According to r2SCAN meta-GGA, Ti<sub>3</sub>Ni<sub>2</sub>Si<sub>3</sub>Ge in Cm has an E<sub>f</sub> of -0.7 eV atom⁻¹.
At the HSE06 hybrid DFT level, the barium strontium calcium sulfide Ba<sub>2</sub>SrCaS<sub>4</sub> in P2/m shows an E<sub>f</sub> of -2.3 eV atom⁻¹.
According to DFT (PBEsol), W<sub>4</sub>Te<sub>3</sub>Se<sub>5</sub> in Cm (remark: doubtful: it includes the strain energy of another functional's geometry) has an E<sub>f</sub> of -0.3 eV atom⁻¹.
According to r2SCAN meta-GGA, Na<sub>4</sub>Li<sub>4</sub>HfTiO<sub>8</sub> in P-1 has an E<sub>f</sub> of -2.5 eV atom⁻¹.
According to DFT-LDA, Pd<sub>2</sub>SbTe<sub>3</sub> in P-3m1 (remark: doubtful: it includes the strain energy of another functional's geometry) has an E<sub>f</sub> of -0.3 eV atom⁻¹.
According to r2SCAN meta-GGA, Al<sub>5</sub>N<sub>3</sub>PAs in R3m has an E<sub>f</sub> of -0.9 eV atom⁻¹.
At the r2SCAN+rVV10 level, V<sub>2</sub>MoS<sub>4</sub>Se<sub>2</sub> in P-6m2 shows an E<sub>f</sub> of -1.0 eV atom⁻¹.
According to PET-OMat-S (machine-learned potential), Ca<sub>4</sub>N<sub>2</sub>Se in Cmcm has an E<sub>f</sub> of -1.2 eV atom⁻¹.